| compound | symmetry | functional | remark | highest-frequency Γ mode without LO–TO splitting [1/cm] |
|---|---|---|---|---|
| hexagonal La<sub>12</sub>NiAuIn<sub>4</sub> | #189 | PET-OMat-S (machine-learned potential) | without LO-TO splitting | 150 |
| trigonal Sn<sub>3</sub>SeTe<sub>2</sub> | #164 | AM05 | without LO-TO splitting | 145 |
| Cs2K2HgSb2 | R-3m | LDA | without LO-TO splitting | 216 |
| wurtzite magnesium telluride | - | r2SCAN | without LO-TO splitting | 263 |
| rhombohedral Mn<sub>5</sub>Ge | #155 | r2SCAN | not the ground state; doubtful; without LO-TO splitting | 271 |
| VAu2 | Immm | PET-OMat-S (machine-learned potential) | not the ground state; doubtful: it relaxed to a cell whose proportions differ from the given one's by over 8%; without LO-TO splitting | 189 |
| trigonal PtCoNi | #156 | SevenNet-0 (machine-learned potential) | without LO-TO splitting | 280 |
| hexagonal Ru<sub>6</sub>BSi<sub>2</sub> | #189 | PBEsol | without LO-TO splitting | 622 |